DFT results

optB88-vdW//rev-vdW-DF2 predicts that the reaction (CH3)2NNH2* → N(CH3)2* + NH2* on Ru(0001) precovered with 1.3 hfac per nm² (1.59 nm² cell, hfac: hexafluoroacetylacetonate) (remark: the same calculation in rev-vdW-DF2 missed its lab check on clean surfaces' barriers; any barrier to entering the layer is left out) has a transition-state energy relative to the gas-phase reactant of -2.04 eV.

rev-vdW-DF2 predicts that the step Mo((CH₃)₃CN)2(N(CH₃)₂)2* ⟶ Mo(CH₃C(CH₂)(CH₃)N)((CH₃)₃CN)(N(CH₃)₂)2* + H* over Mo(110) bearing 4.6 × 10¹⁴ CO cm⁻² (cell cross-section 1.75 nm^2) (remark: this method missed its lab check on clean surfaces' barriers; any barrier to entering the layer is left out) has a transition-state energy relative to the gas-phase reactant of -4.00 eV.

rev-vdW-DF2 predicts that Co(CO)₃(NO)* → Co(CO)₃* + NO* on Co/Si-terminated CoSi(100) with 13.7 Si/nm² preadsorbed (cell cross-section 1.17 nm^2) (remark: this method missed its lab check on clean surfaces' barriers; the surface itself rearranges) has a transition-state energy relative to the gas-phase reactant of -1.36 eV.

optB88-vdW//rev-vdW-DF2 gives cleavage of SiH₃Cl* into SiH₂Cl* + H* on a NbSi₂(101̄2) slab terminated by Si and pre-covered by 3.9 N(CH₃)₂ per nm² (cell cross-section 1.53 nm^2) (remark: the same calculation in rev-vdW-DF2 missed its lab check on clean surfaces' barriers; the layer rearranges into a higher form than its reference, and a lower one may exist; any barrier to entering the layer is left out) a transition-state energy relative to the gas-phase reactant of -0.08 eV.

r2SCAN+rVV10//rev-vdW-DF2 gives the reaction Ni(CH2CHCH2)(Cp)* → Ni(CH2CHCH)(Cp)* + H* on Ni-terminated δ-Ni2Si(100) (axes b < a < c) precovered with 7.6 H per nm² (cell cross-section 1.05 nm^2) (remark: the same calculation in rev-vdW-DF2 missed its lab check on clean surfaces' barriers; the barrier may be too high, as the path starts above the reactants' lowest state; the layer rearranges into a higher form than its reference, and a lower one may exist) a transition-state energy relative to the gas-phase reactant of -1.25 eV.

rev-vdW-DF2 gives I transfer to the surface (TiI₄* → TiI₃* + I*) on the Al-terminated Al₃Ti(110) slab with a preadsorbed H layer of 17.1 atoms nm⁻² (cell cross-section 1.4 nm^2) (remark: this method missed its lab check on clean surfaces' barriers; the search may have missed a lower arrangement of the layer) a transition-state energy relative to the gas-phase reactant of -1.32 eV and a coverage-induced shift of the transition-state energy from its clean-surface value, both relative to the gas phase of 1.03 eV.

rev-vdW-DF2 gives (CH₃)₂NNH₂(ads) → N(CH₃)₂(ads) + NH₂(ads) on Cp-precovered Ir(111) (1.9 (Cp) per nm²) (cell cross-section 1.61 nm^2) (remark: this method missed its lab check on clean surfaces' barriers; the layer has a lower arrangement that the search missed; any barrier to entering the layer is left out) a transition-state energy relative to the gas-phase reactant of -1.11 eV.

RPBE//rev-vdW-DF2 gives the reaction RhH(CO)4* → Rh(CO)4* + H* on Rh(111) precovered with 9.9 H per nm² (1.01 nm² cell) a transition-state energy relative to the gas-phase reactant of -1.60 eV.

RPBE//rev-vdW-DF2 predicts that the reaction Al(C2H5)2(Cp)* → Al(C2H5)(Cp)* + C2H5* on Al/Ru-terminated RuAl(110) (remark: the top lies below the separated reactants or products) has a transition-state energy relative to the gas-phase reactant of -0.90 eV.

optB88-vdW//rev-vdW-DF2 gives the reaction Ni(dmap)2* → Ni(CH3N(CH3)CH2C(CH3)O)(dmap)* + H* on Al/Ni-terminated NiAl(110) precovered with 1.8 CH3CH(CH2)CH3 per nm² (1.64 nm² cell, dmap: 1-dimethylamino-2-propoxide) (remark: the same calculation in rev-vdW-DF2 missed its lab check on clean surfaces' barriers; the barrier may be far too high, as the path may not begin at the reactant's lowest pose; any barrier to entering the layer is left out) a transition-state energy relative to the gas-phase reactant of -1.02 eV.

RPBE//rev-vdW-DF2 predicts that H transfer to the surface (SiHCl₃* → SiCl₃* + H*) on the Si-terminated Mo₃Si(110) slab with a preadsorbed I layer of 5.9 atoms nm⁻² (cell cross-section 1.35 nm^2) (remark: the barrier may be too high, as the path starts above the reactants' lowest state; the layer rearranges into a higher form than its reference, and a lower one may exist) has a transition-state energy relative to the gas-phase reactant of 2.88 eV.

RPBE//rev-vdW-DF2 gives decomposition of Mo(C₆H₆)₂* to Mo(C₆H₆)* + C₆H₆* on t-MoSi₂(112) with Si termination and a precoverage of 4.8 CH₃/nm² (cell cross-section 1.65 nm^2) (remark: the barrier may be too high, as the path starts above the reactants' lowest state; the layer rearranges into a higher form than its reference, and a lower one may exist; the path may rise further; only an estimate, as no saddle converged) a transition-state energy relative to the gas-phase reactant of 2.48 eV.